LiIrAl2 (space group Fm-3m), r2SCAN structure / LAK / ρλ at constant λ: 8.45 ×10⁻¹⁶ Ω m²
monoclinic HfO2 (space group P21/c), Al on Hf's site next to N on O's site, charge +3, spin 1/2, on the O site with 3 Hf at a mean 2.08 Å, about C1 symmetry, nucleus: Hf with 7 O at 2.05 to 2.29 Å, 3.21 Å from the atom with the most spin / HSE06 (remark: the isotropic part lacks core polarization) / smallest-magnitude principal value of the ¹⁷⁷Hf hyperfine tensor: 24.3 MHz / intermediate-magnitude principal value of the ¹⁷⁷Hf hyperfine tensor: 24.6 MHz / largest-magnitude principal value of the ¹⁷⁷Hf hyperfine tensor: 33.3 MHz
gas-phase reaction HfCp2Cl2 + SiH3OH → Hf(OSiH3)Cp2Cl + HCl, second reactant: a molecular model of a lone silanol, in its smallest model; surface modeled: silica / PW6B95-D3(BJ)//ωB97X-D3(BJ) (remark: not checked against measurements; the saddle lies below the separated products) / enthalpy barrier at 298 K with respect to the free reactants on the singlet potential energy surface: 4.0 kJ mol⁻¹
O vacancy near the interface of HfO2/SiO2 on the Si(001) substrate, 2.1 Å into the amorphous SiO2 from interface 3, the second interface of SiO2 with HfO2, total charge 0, reaction: Si-Si + H2 → Si-H + H-Si / RPBE + transition-state theory with a kT/h prefactor (remark: one path at one site in one model; not checked against measurements) / order of magnitude, log10(k/s⁻¹), of the forward rate with zero-point vibrational energy correction at 125 °C: -8.1 / order of magnitude, log10(k/s⁻¹), of the forward rate with zero-point vibrational energy correction at 400 °C: 0.7 / log10 of the ZPE-corrected reverse rate constant in s⁻¹ at 125 °C: -24.3 / log10 of the ZPE-corrected reverse rate constant in s⁻¹ at 400 °C: -8.9
reaction Al(CH3)BrCl(a) → Al(CH3)Br(a) + Cl(a) on Al-terminated γ-TiAl(110) / r2SCAN+rVV10//rev-vdW-DF2 (remark: this method puts whole depositions too far uphill; the slab's lower magnetic state isn't used) / reaction energy with each species adsorbed separately: 0.21 eV
gas-phase reaction Al(OtBu)3 + NH3 → Al(NH2)(OtBu)2 + tBuOH / transition-state theory on PBE0-D3(BJ) (remark: not checked against measurements; the saddle lies below the separated products; the reactants first form a complex; the barrier from the reactants' complex may be much higher) / log10 of the reaction frequency per molecule (s⁻¹) in 100 Pa of co-reactant at 200 °C: 4.2 / log10 of the reaction frequency per molecule (s⁻¹) in 100 Pa of co-reactant at 300 °C: 5.2 / log10 of the reaction frequency per molecule (s⁻¹) in 100 Pa of co-reactant at 400 °C: 5.6
thermal ALD of PtSi on Si-terminated PtSi(011) (b < a < c setting) using Pt(CH3)2(CO)2 followed by Si2H6, doses: 10 Pa for 2 s then 100 Pa for 10 s, with 5 s purges / a mean-field microkinetic model on RPBE//rev-vdW-DF2 (worse than guessing on published processes) (remark: this model missed its lab check; growth from the precursor alone may be false; the model has no sink for the precursor's carbon, so any that stays limits growth; saturation is unsure, as dense layers rebuild the surface; no growth of PtSi, with solid C favoured; that may be false, as this functional puts deposition too far uphill) / net Pt gain per ALD cycle at a substrate temperature of 200 °C: 0.00 atoms/nm² / net Si gain per ALD cycle at a substrate temperature of 200 °C: 0.00 atoms/nm² / net Pt gain per ALD cycle at a substrate temperature of 300 °C: 0.058 atoms/nm² / net Si gain per ALD cycle at a substrate temperature of 300 °C: 0.058 atoms/nm²
HZO (space group Cmmm), P(Zr) / r2SCAN / nearest-neighbour P–O distance, charge state +1: 1.57 Å / displacement of P from the lattice site in charge state +1: 0.68 Å / nearest-neighbour P–O distance, charge state -1: 1.68 Å / displacement of P from the lattice site in charge state -1: 0.53 Å
(O2)_i in amorphous In–Ga–Zn–O (In:Ga:Zn = 2:1:1) / r2SCAN (remark: a learned potential made the glass; not checked against measurements, and a related check on crystals missed) / standard deviation of the defect transition level between charge states 0 and -2 across sites neighbouring voids: 0.25 eV / standard deviation of the defect transition level between charge states 0 and -1 across sites neighbouring voids: 0.31 eV / standard deviation of the defect transition level between charge states -1 and -2 across sites neighbouring voids: 0.39 eV
Ti at the Σ9 (114)[1-10] symmetric tilt grain boundary in fcc Cu, substituting for Cu, 3.69 solute atoms per nm² / r2SCAN + Landauer transport (remark: this method missed its lab check on pure metals' clean boundaries; a lower structure may exist; may not be converged) / solute-induced increase in specific grain boundary resistance: 0.285 fΩ m² / specific resistance: 0.403 fΩ m² / mean electron reflection probability: 31.3 % / Landauer G/A: 0.7773 ×10¹⁵ S/m²
amorphous SiO2 surface with 1.4 free OH/nm², etch step (*O)3Si(OH) + HF(g) + HF(g) → (*O)2SiF(OH) + *OH + HF(g) (HF breaking the Si-O back bond, with a second HF as the proton's relay), reaction site: Si, initial bonds to O: 1.62, 1.63, 1.65 and 1.66 Å, bond broken: 1.66 Å, cell area: 1.45 nm² / r2SCAN+rVV10 (remark: one patch of a glass that a learned potential made; one site of one small amorphous model; the surface is metastable, as it has a lower form) / vacuum-referenced energy of the slab's highest occupied state after reaction and desorption of any volatile product: -7.78 eV / lowest unoccupied orbital energy ε_LUMO of the slab relative to E_vac (post-step, any volatile product removed): -1.73 eV / post-reaction outward dipole of the simulation cell minus that of the pre-reaction surface (any gas-phase product excluded): 0.23 e Å
fluorinated wurtzite ZnO(10-10), with 11.9 F per nm², O atom (in ClMoO2; bonded to Mo, and to Zn of the surface) of reacted MoO2Cl2 (split into ClMoO2 (on F, O and Zn) and Cl (on Zn)), coverage 0.75 per nm² / r2SCAN ΔSCF on r2SCAN+rVV10 geometries (remark: not checked against measurements; the surface is metastable, as it has a lower form; other products may be lower) / O 1s XPS shift due to initial-state effects, relative to Mo-bound O in MoO2Cl2 vapor: 0.82 eV
gas-phase ion-pair formation e⁻ + HNsBu2 → CH3CH2CH(CH3)NH⁺ (rearranged) + CH3CHCH2CH3⁻ + e⁻, parent molecule: di-sec-butylamine / PBE0-D3(BJ)//ωB97X-D3(BJ) (remark: not checked against measurements) / 0 K thermochemical limit for the reaction: 8.27 eV
isolated neutral Ru–La diatomic system, lowest electronic state found, relative to the separated-atom limit / scalar-relativistic Hartree-Fock (remark: not checked against measurements) / two-body interaction energy at 0.35 Å separation: 9127.9 eV / two-body interaction energy at 0.4 Å separation: 6317.6 eV / two-body interaction energy at 0.45 Å separation: 4559.9 eV / two-body interaction energy at 0.5 Å separation: 3373.0 eV / two-body interaction energy at 0.6 Å separation: 1901.0 eV / two-body interaction energy at 0.7 Å separation: 1098.7 eV
sinoite (disilicon dinitride oxide), Zn(Si), charge -2, atom: O with 1 Si at 1.56 Å and 1 Zn at 1.88 Å, 1.9 Å from the defect / HSE06 ΔSCF on r2SCAN geometries (remark: such values missed their lab check) / change in oxygen 1s binding energy from its perfect-crystal value: -3.49 eV
the gas-phase ion-pair formation e⁻ + AsEt3 → AsEt2⁻ + C2H5⁺ + e⁻ / r2SCAN-D4//ωB97X-D3(BJ) (remark: not checked against measurements) / 0 K thermochemical limit for the reaction: 9.92 eV
low-density amorphous InGaZnO4 (5.24 g/cm³), Ga atom (with a share of the trapped electrons; neighbours O at 1.88, 1.90 and 1.96 Å; nearest metal Zn at 2.51 Å; 1.62 Å from the defect) at an O vacancy (charge 0; the missing O was bonded to 2 In, 1 Ga and 1 Zn; nearest metals Ga at 1.6 Å, Zn at 1.7 Å, In at 2.5 Å, In at 3.2 Å and Ga at 3.8 Å) / r2SCAN (remark: a learned potential made the glass) / increase in s-electron count within the atomic sphere relative to the same atom without the defect: 0.09
gas-phase dissociative ionization e⁻ + ZnMe(NC4H8) → Zn(NC4H8)⁺ + CH3 + 2 e⁻, ligand: pyrrolidino / ωB97M-V//ωB97X-D3(BJ) (remark: not checked against measurements) / 0 K thermochemical limit for the reaction: 10.28 eV
clean Ru(10-10), etch step ClF3(g) → Cl (on 2 Ru) + F (on 1 Ru) + 2 F (each on 2 Ru) (ClF3 breaking its Cl-F bond), A = 0.92 nm² per surface cell / rev-vdW-DF2//r2SCAN+rVV10 (remark: not checked against measurements; its electronic state is in doubt; r2SCAN+rVV10's magnetism here may be an artefact) / product energy with respect to the separated reactants: -9.68 eV
EI fragmentation HfF4(AsH3) + e⁻ → [AsH3]⁺ + HfF4 + 2e⁻ (gas phase) / PBE0-D3(BJ)//ωB97X-D3(BJ) (remark: not checked against measurements) / 0 K thermochemical limit for the reaction: 10.01 eV
bare (100) face of TiN, bis(tert-butylimido)bis(dimethylamido)molybdenum adsorbed on a full inhibitor layer of aniline (bound by aniline → C6H6N* + ½ H2; 4.5 per nm²), slab cell with a surface area of 1.78 nm² / transition-state theory on optB88-vdW//r2SCAN+rVV10 (remark: not checked against measurements; its electronic state is in doubt; with estimated vibrations) / log10 of the first-order rate constant for molecular desorption in s⁻¹ at 150 °C: 9.8 / log10 of the first-order rate constant for molecular desorption in s⁻¹ at 250 °C: 11.7 / log10 of the first-order rate constant for molecular desorption in s⁻¹ at 350 °C: 13.0
divanadium nitride (space group P-31m), interstitial W (W(i)) diffusion / PBEsol on r2SCAN geometries (remark: not checked against measurements; a lower path may be missing) / in-plane migration barrier, (001) plane: 1.95 eV / solution energy at the highest saddle point, relative to bulk W: 8.33 eV / activation energy for migration as a true interstitial, with no stop on a host atom's site: 2.37 eV
wurtzite GaN with Mg on 6.25% of the cation sites and Mo on 2.08% of the cation sites, stress-free, one quasi-random Ga44Mg3MoN48 cell, single domain / HSE06 (remark: not checked against measurements) / stiffness tensor element c11: 345 GPa / stiffness tensor element c12: 130 GPa / stiffness tensor element c13: 96 GPa / stiffness tensor element c33: 361 GPa / stiffness tensor element c44: 94 GPa
silyl-transfer reaction TiCl4 + Si2Cl6 → Ti(SiCl3)Cl3 + SiCl4 in the gas phase / transition-state theory with Eckart tunneling on ωB97M-V//ωB97X-D3(BJ) (remark: not checked against measurements) / log10 of the reaction efficiency k/k_coll at 100 °C in the high-pressure limit: -37.1 / log10 of the reaction efficiency k/k_coll at 200 °C in the high-pressure limit: -30.5 / log10 of the reaction efficiency k/k_coll at 300 °C in the high-pressure limit: -26.1 / log10 of the reaction efficiency k/k_coll at 400 °C in the high-pressure limit: -23.1
loss of one H atom from adsorbed (CH3)3CNH2 to the Mo(111) surface, leaving (CH3)3CNH* and H* / optB88-vdW//rev-vdW-DF2 (remark: not checked against measurements) / reaction energy with each species adsorbed separately: -0.75 eV
otherwise H-terminated Si(001)-(2×1) with rebonded SB steps, reaction PH3(g) → PH2* + H* (dissociative adsorption; PH2 goes to the Si atom and H to the Ge atom) at two neighbouring rebonded atoms at a step's foot (bare Si and bare Ge), lateral cell area of 4.73 nm² / rev-vdW-DF2//r2SCAN+rVV10 (remark: r2SCAN+rVV10 missed its lab check on barriers) / transition-state energy relative to the adsorbed state: 0.21 eV / apparent barrier referenced to separated reactants: -1.03 eV / backward reaction barrier: 1.14 eV
the gas-phase reaction WOI3 → WI3 + O / a collision-limit estimate on CCSD(T)//PBE0-D3(BJ) with Lindemann falloff (remark: not checked against measurements) / log k upper limit (base 10, k in s⁻¹) at 300 °C and 100 Pa N2: -45.8
Si-doped tetragonal Hf0.5Zr0.5O2 (P42/nmc) with 9.38% of the cation sites substituted, no applied stress, one SQS realization with cell contents Zr15Hf14Si3O64 / r2SCAN+rVV10 (remark: this method missed its lab check; the tetragonal cell is distorted, and is tetragonal only on average; the cell is held, and may deform if free) / average low-frequency dielectric constant at constant strain: 44.2 / lowest principal low-frequency permittivity at constant strain, electronic plus ionic: 18.3 / intermediate principal static κ at fixed strain: 39.2 / largest principal static relative permittivity ε^S: 75.0
Al-Ni compound Al3Ni (space group Pnma), off-center Cl_Ni / RPBE + defect scattering theory (remark: not checked against measurements) / direction-averaged residual resistivity per atomic percent in the dilute limit: 42.7 μΩ cm per at.%
reaction SiF3(OSiH3)⁺(g) → SiF2(OSiH3)⁺(g) + F(g) / ωB97M-V//ωB97X-D3(BJ) (remark: not checked against measurements) / 0 K dissociation energy: 3.61 eV
RhH adsorbed on Al/Rh-terminated RhAl(110) / rev-vdW-DF2 (remark: this method missed its lab check) / E_f relative to Rh(s) and H2(g): 0.53 eV
Os on W's site in free-standing monolayer 2H-WS2 / HSE06 (remark: a charge is only barely stable) / lowest-energy charge state for a mid-gap Fermi level: 0.00 e / stable charge state, max.: 2 e / lowest stable charge state: 0.00 e